Crystal & Symmetry & Method & Bulk modulus B$_0$ [GPa] \\
\hline
Cu2CdSiSe4 & Pmn21 & r²SCAN & 66 \\
Mg$_2$Ni$_9$Ge$_7$ & P$\bar{3}$m1 & PBEsol & 136 \\
Zr3Ni2AlN & Fd-3m & r²SCAN & 169 \\
YZnGe & P6$_3$/mmc & r²SCAN & 85 \\